Crystal & Space group & Case & Theory & Specific surface energy [J/m2] \\
\hline
MgTiNi$_2$Bi$_2$ & R3m & (11$\bar{2}$0) facet, 8.6 Å thick film & DFT-PBE & 1.09 \\
ordered Ta$_{0.5}$Nb$_{0.5}$ & Cmmm & (010) facet, 13.9 Å thick film & DFT-PBEsol & 2.45 \\